Compound  Symmetry  System  Functional  Remark  Result
Ir atom inserted into amorphous MgAl2O4  -  net charge +2, mean of per-cell minimum-energy sites  r2SCAN  a learned potential made the glass  Bader charge of Ir 0.74 e; net spin moment 1 μB
Zn+Ti co-substituted rocksalt Al0.67Sc0.33N (cation-site fractions: 8.33% Zn, 8.33% Ti)  -  zero pressure, one Al24Sc16Ti4Zn4N48 SQS  r2SCAN  not checked against measurements  lattice constant a 4.257 Å
gallium phosphide  -  diffusion of interstitial In, path: the lowest for long-range travel, charge +1  PBEsol  not checked against measurements  migration barrier 1.12 eV
a-GaZnO (Ga:Zn = 5:1)  -  Ga atom (neighbours O at 1.81, 1.84, 1.86 and 1.86 Å; nearest metal Ga at 2.99 Å; 4.68 Å from the defect) at an O vacancy holding one H (charge 0; as H on metal; the missing O was bonded to 3 Ga; nearest metals Ga at 2.0 Å, Ga at 2.0 Å, Ga at 2.1 Å, Ga at 3.2 Å and Ga at 3.4 Å)  r2SCAN  not checked against measurements; a learned potential made the glass; it may ionize in a larger cell; this method's Ga and In couplings were 30 to 70% too small in two measured radicals; the isotropic part lacks core polarization; this form is never the stable one in HSE06  isotropic ⁶⁹Ga hyperfine coupling 213 MHz; principal ⁶⁹Ga hyperfine value (smallest in size) 209 MHz; principal ⁶⁹Ga hyperfine value (middle in size) 209 MHz; principal ⁶⁹Ga hyperfine value (largest in size) 219 MHz
beta-Si3N4  P63/m  Mg on Si's site next to interstitial H, net spin 1 μB at charge -2 and 0 μB at charge -3  HSE06  one charge is never the lowest (negative U); it has rearranged away from the named sites; the pair isn't bound at some charges; such energies were too low in their lab check  vertical emission energy if radiative (electron capture at charge -2) 0.28 eV; vertical photoionization energy (electron release from charge -3) 4.16 eV; vertical emission energy if radiative (hole capture at charge -3) 1.61 eV; vertical photoionization energy (hole release from charge -2) 5.49 eV
the gas-phase dissociative ionization e⁻ + SbH(NEtMe)2 → Sb(NEtMe)2 + H⁺ + 2 e⁻  -  -  r2SCAN-D4//ωB97X-D3(BJ)  not checked against measurements  thermochemical threshold energy at 0 K 16.19 eV
amorphous SiO2 between Ru(0001) electrodes with 1.1 more O per nm²  -  Ru atom (bonded to 1 O at 1.93 Å and 9 Ru at 2.55 to 2.75 Å; bonded to the added O; 4.1 Å into the electrode from the electrode's other outer plane) at interstitial O (3.5 Å into the electrode from the electrode's outer plane) in a stack  LAK ΔSCF on r2SCAN geometries  atoms' shifts narrowly missed their lab check; one small model of the interface  difference of the Ru 3d binding energy from that of gaseous RuO4 (the solid's counted from the Fermi level, and the gas's from the vacuum level) -15.02 eV; core-level Ru 3d binding-energy shift (relative to the mean line inside the electrode without the defect) 0.20 eV
HCOOH adsorbed on Cl-precovered Ir(111) with 7.8 Cl atoms per nm²  -  1.03 nm² of surface per periodic cell  rev-vdW-DF2  this method missed its lab check on clean surfaces; the search may have missed a lower arrangement of the layer; it binds differently on the clean surface  change in adsorption energy from the clean surface (positive if weaker) 0.45 eV
the reaction RuO4* → RuO3* + O* on Ru/Si-terminated CsCl-type RuSi(110) precovered with 12.3 O per nm²  -  0.97 nm² cell  harmonic transition-state theory on optB88-vdW//rev-vdW-DF2  the same calculation in rev-vdW-DF2 missed its lab check on clean surfaces' barriers; the layer has a lower arrangement that the search missed; the barrier may be too high, as the path starts above the reactants' lowest state; the surface itself rearranges; the layer rearranges into a higher form than its reference, and a lower one may exist; the search may have missed a lower arrangement of the layer; may include a further rebuilding of the surface; any barrier to entering the layer is left out; an earlier saddle may be higher; may be too fast, as any rise to the separated fragments isn't counted  log10 of the reaction probability per collision from the gas (300 °C, if the layer doesn't block it) 0.0
a-InGaO (In:Ga = 1:5)  -  O atom (bonded to 1 In and 2 Ga; 1.87 Å from the defect) at interstitial H (charge -1; as a hydroxyl; nearest metals Ga at 2.3 Å, Ga at 2.6 Å, In at 2.7 Å, Ga at 2.8 Å and Ga at 3.1 Å)  r2SCAN  not checked against measurements; a learned potential made the glass; metals trap two of the electrons, and in HSE06 such forms are almost never as stable as charge +1; without the cell's charged background, about 0.2 eV higher per unit of positive charge; with the core hole its sign may differ  initial-state O 1s binding-energy shift (relative to its element's mean in the defect-free film) -0.11 eV; initial-state O 1s binding-energy shift (relative to the same atom without the defect) 0.10 eV
α-cristobalite SiO2(101) with single silanols (one OH per surface Si) at 4.9 per nm²  -  reaction O-H* + Cr(acac)3 → O-Cr(acac)2* + Hacac (first ligand exchange), cell cross-section 1.63 nm² parallel to the surface  RPBE//r2SCAN+rVV10  r2SCAN+rVV10 missed its lab check on barriers; the saddle may be that of another motion  activation barrier (largest rise from a minimum to a saddle) 1.43 eV; reverse barrier (largest rise from a minimum to a saddle) 0.78 eV
amorphous InGaZnO4  -  O atom (bonded to 2 In and 1 Zn; 2.93 Å from the defect) at an O vacancy holding one H (charge -1; as H on metal; the missing O was bonded to 3 In and 1 Zn; nearest metals In at 1.7 Å, Zn at 1.7 Å, In at 2.1 Å, In at 2.5 Å and Ga at 3.6 Å)  r2SCAN  not checked against measurements; a learned potential made the glass; it may ionize in a larger cell; metals trap two of the electrons, and in HSE06 such forms are almost never as stable as charge +1; without the cell's charged background, about 0.2 eV higher per unit of positive charge; with the core hole its sign may differ  initial-state O 1s binding-energy shift (relative to its element's mean in the defect-free film) -0.35 eV; initial-state O 1s binding-energy shift (relative to the same atom without the defect) -0.03 eV
INT-2 in the H2O2-driven aqueous oxidation of the In-As bond of In(OH)2(H2O)-AsH2 representing InAs  -  no further explicit waters, etchant at 1 mol/L, multistep oxidation; at this point: with the bond whole and no new group other than water on the metal after the oxidant has split  ωB97M-V/SMD//B3LYP-D4  -  In-As Wiberg bond order (bond to the leaving group) 0.57; intrinsic atomic orbital charge on the central In 1.48 e; intrinsic atomic orbital charge on the leaving As 0.78 e
CoH(PF3)3 + CH3CH2I → CoH(C2H5)I(PF3)3 (gas phase, oxidative addition)  -  -  ωB97X-D3(BJ)  -  activation entropy at 298 K and 1 bar (from separated reactants, singlet path) -191.1 J/(mol K); zero-point contribution to the activation enthalpy (from separated reactants, singlet path) 1.5 kJ/mol
SrTiO3/SrZrO3 superlattice (perovskite structure, (110) orientation)  -  alternating 3 and 1 cation planes, zero stress, space group P21  r2SCAN+rVV10  not checked against measurements  mean bond length of Sr 2.729 Å; shortest bond of Sr 2.538 Å; effective coordination number of Sr 10.4; largest displacement of Sr from its ideal site 0.15 Å; mean bond length of Ti 1.948 Å; shortest bond of Ti 1.829 Å
ordered Sc0.125Al0.875N  Cm, No. 8  Bi-on-Al substitution, chemically ordered alloy, 2a site, 4 N neighbors, mean bond length 1.91 Å  r2SCAN with HSE06 band edges  spin-orbit coupling matters here, and is left out; the host's gap may be too narrow  transition level above valence band (+2/+1) 1.68 eV; transition level below conduction band (+2/+1) 3.67 eV; transition level above valence band (+1/0) 2.33 eV; transition level below conduction band (+1/0) 3.01 eV; transition level above valence band (0/-1) 4.33 eV; transition level below conduction band (0/-1) 1.01 eV